crystal & symmetry & case & method & result \\
\hline
zinc-blende MoN & - & - & DFT-LDA & density of states within about 0.2 eV of the Fermi level 0.981 states/eV per atom; mean Fermi velocity 4.087 10⁵ m/s; energy relative to the P63mc structure 455.1 meV/atom \\
Mn$_2$Pd$_5$Pt & P4/mmm, #123 & same cell size and shape as Mn$_2$PtNi$_5$ & AM05 & density of states within about 0.2 eV of the Fermi level 0.891 states/eV per atom; spin polarisation near the Fermi level 42.36 %; largest spin moment on one atom 3.248 μB \\
tetragonal WSi2 & I4/mmm & -3.6% uniaxial strain along [001] & DFT-LDA & density of states within about 0.2 eV of the Fermi level 0.078 states/eV per atom; energy relative to the unstrained cell 31.86 meV/atom; uniaxial stress, positive in tension -22.36 GPa \\
ZrTaC2 & R-3m & +2% uniaxial strain along [0001] & r2SCAN meta-GGA & density of states within about 0.2 eV of the Fermi level 0.271 states/eV per atom; mean Fermi velocity 7.718 10⁵ m/s \\
γ-HTi & P4$_2$/mmc, #131 & biaxial ε$_∥$ = +2.4%, (001) plane & WC & density of states within about 0.2 eV of the Fermi level 0.592 states/eV per atom; mean Fermi velocity 2.487 10⁵ m/s; energy relative to the unstrained cell 6.298 meV/atom; mean in-plane stress, positive in tension 4.102 GPa \\
ordered PtSi$_{0.25}$Ge$_{0.75}$ & Pm, #6 & biaxial ε$_∥$ = +2%, (100) plane & DFT (PBEsol) & density of states within about 0.2 eV of the Fermi level 0.284 states/eV per atom; energy relative to the unstrained cell 8.124 meV/atom; mean in-plane stress, positive in tension 3.997 GPa \\
PtPd2Ni3Si3 & Pm & -1% biaxial strain in the (001) plane & optB88-vdW & density of states within about 0.2 eV of the Fermi level 0.238 states/eV per atom; energy relative to the unstrained cell 1.399 meV/atom; mean in-plane stress, positive in tension -1.690 GPa \\
hexagonal NW & P$\bar{6}$m2, #187 & biaxial ε$_∥$ = -1.5%, (0001) plane & DFT (PBE) & density of states within about 0.2 eV of the Fermi level 0.514 states/eV per atom; mean Fermi velocity 7.149 10⁵ m/s; energy relative to the unstrained cell 9.434 meV/atom; mean in-plane stress, positive in tension -9.993 GPa \\